compound & symmetry & theory & calculated electronic band gap E$_g$ with SOC included [eV] \\
\hline
Ta3Nb2In & C2/m & r2SCAN & 0.00 \\
cubic UNi$_5$ & F$\bar{4}$3m, no. 216 & r2SCAN & 0.00 \\